Simulation summary

* LaLi2InO4 [P-3m1, #164]: HSE06 volume 16 Å³ per atom